Calculated properties

the TS of the addition channel leading to WO(SiH3)(OH)Cl2 in the gas-phase reaction of WO2Cl2 with SiH4 (singlet path) was studied in ωB97X-D3(BJ), where its magnitude of the imaginary frequency equals 1434 cm-1, its W-H distance (additional bond between the two reactants) equals 1.87 Å, its W-H Mayer bond order (additional bond between the two reactants) equals 0.23 and its total Hirshfeld charge on the first reactant's atoms equals -0.13 e.